First-principles data

compound; system; method; remark; minimum Si–Ni bond length [angstrom]; max. Si-Ni bond distance [angstrom]; silicon–silicon bond length [angstrom]; r(Si_surf–I_ads) [angstrom]
bare NiSi(010), in the setting Pnma, whose b is the shortest axis; "surface Si atom (bonded to 4 Ni and Si, and to I of the adsorbate; 0.1 Å above the adsorbate-free surface's top heavy atom) beside reacted HI (split into I (on Si) and H (on Si)), coverage 0.89 per nm²"; r2SCAN+rVV10; "the thin slab distorts; the surface is metastable, as it has a lower form; other products may be lower"; 2.26; 2.43; 2.48; 2.51